DFT results

According to DFT (PBEsol), a (110)-oriented MoRu$_2$Al surface (space group Fm$\bar{3}$m, No. 225) (slab thickness = 6.4 Å) has a work function of 4.75 eV. According to DFT (PBE), a (100)-oriented HfW surface (space group Cmmm, No. 65) (slab thickness = 11.7 Å) has a work function of 3.72 eV. At the DFT (PBE) level, a (001)-oriented cubic zirconium mononitride surface (slab thickness = 6.9 Å) shows a work function of 2.33 eV. As measured, ZrN (Fm-3m) has a work function of 3.9 eV. According to DFT (LDA), a (100)-oriented Ni$_2$Cu$_3$ surface (space group C2/m, No. 12) (slab thickness = 3.6 Å) has a work function of 5.08 eV. According to r²SCAN+D3(BJ)-ATM, a sheet of NbMoSe4 (space group Cm) (3 layers) has a work function of 5.69 eV. According to DFT (PBEsol), a (010)-oriented HfTaNbC$_3$ surface (space group Imm2, No. 44) (slab thickness = 9.0 Å) has a work function of 3.55 eV. At the DFT (PBEsol) level, a (001) surface slab of AuGa (thickness ~9 Å, La replacing the outermost Ga atoms) shows a work function of 3.66 eV. According to DFT (r2SCAN), a (11$\bar{2}$0)-oriented NiSnSb$_2$ surface (space group R3m, No. 160) (slab thickness = 8.3 Å) has a work function of 4.55 eV. At the DFT (r2SCAN) level, the (010) surface of PtPdSi2 (space group Pmc21) (18.0 Å film) shows a work function of 4.78 eV. At the DFT (r2SCAN) level, a (001) surface slab of nickel monosilicide (NiSi) (slab thickness of about 8 Å) shows a work function of 4.57 eV. According to DFT (PBEsol), a (10-10)-oriented surface of RbFeCl3 (space group P6_3/mmc) (12.2 Å film) has a work function of 3.85 eV. According to DFT (PBE), the (110) surface of NbCo2Al (space group P4/mmm) (5.9 Å film) has a work function of 4.29 eV. At the DFT (PBEsol) level, a (001)-oriented TiW surface (space group P2$_1$/m, No. 11) (slab thickness = 10.3 Å) shows a work function of 3.49 eV. According to DFT (PBE), the (110) surface of Fe2CoPd (space group P4/mmm) (3.9 Å film) has a work function of 4.62 eV. At the optB88-vdW level, a sheet of GeIn2Te4 (space group R-3m) (2 layers) shows a work function of 5.24 eV. At the DFT (PBEsol) level, a (010) surface slab of Pt$_2$GeSi (thickness ≈ 12 Å, indices referred to the ordered cell) shows a work function of 4.72 eV. At the DFT (PBE) level, a (100)-oriented PtNiSi$_2$ surface (space group Pmn2$_1$, No. 31) (slab thickness = 7.0 Å) shows a work function of 4.84 eV. According to DFT (r2SCAN), a (10$\bar{1}$1) surface slab of titanium monoxide (TiO) (thickness ~7 Å, S replacing the outermost O atoms) has a work function of 4.32 eV. According to HSEsol, a (0001) surface slab of antimony (Sb) (thickness ~15 Å, Bi replacing the outermost Sb atoms) (remark: doubtful: the k-mesh, or the interpolation on it, may be too coarse) has a work function of 4.03 eV. At the DFT (PBE) level, a (001)-oriented FeSi-type PtAl surface (slab thickness = 4.9 Å) shows a work function of 4.70 eV. At the DFT (PBE) level, an isolated sheet of SnSeTe (remark: doubtful) shows a work function of 5.01 eV. At the DFT (PBEsol) level, a (110)-oriented Heusler MnRh$_2$Sn surface (space group Fm$\bar{3}$m, No. 225) (slab thickness = 6.6 Å) shows a work function of 4.59 eV. At the DFT (PBE) level, the (10-10) surface of TiZr2N3 (space group P-3m1) (5.5 Å film) shows a work function of 3.58 eV. At the DFT (PBEsol) level, a (11$\bar{2}$0)-oriented MgPb$_2$ surface (space group P$\bar{6}$m2, No. 187) (slab thickness = 3.5 Å) shows a work function of 3.96 eV. According to DFT (PBE), the (100) surface of Cu3SbSe4 (space group I-42m) (11.5 Å film) has a work function of 4.95 eV. According to DFT (PBEsol), a (100)-oriented PtCuAl$_4$ surface (space group I422, No. 97) (slab thickness = 9.1 Å) has a work function of 4.20 eV. According to WC, the (110) surface of W (space group Im-3m) (11.2 Å film) has a work function of 4.84 eV. Experiment gives it a work function of 5 eV (single crystal, (110) face, thermionic emission). According to vdW-DF-cx, a (100)-oriented AgCuIn$_4$ surface (space group I422, No. 97) (slab thickness = 6.9 Å) has a work function of 3.93 eV. At the DFT (r2SCAN) level, the (100) surface of TiCd (space group P4/nmm) (5.7 Å film) shows a work function of 3.71 eV. According to DFT (PBEsol), a (101)-oriented surface of copper(II) oxide (CuO) (space group P4$_2$/mmc, No. 131) (slab thickness = 10.3 Å) has a work function of 5.65 eV. In the lab, CuO (C2/c) shows a work function of 5.34 eV (photoemission). At the DFT (PBE) level, a (11$\bar{2}$0)-oriented WC-type vanadium mononitride surface (space group P$\bar{6}$m2, No. 187) (slab thickness = 5.4 Å) shows a work function of 4.06 eV. Measurements on VN (Fm-3m) find a work function of 3.56 eV. At the optB88-vdW level, an isolated sheet of MoReS$_4$ (space group Cm, No. 8) (2 layers thick) shows a work function of 4.71 eV.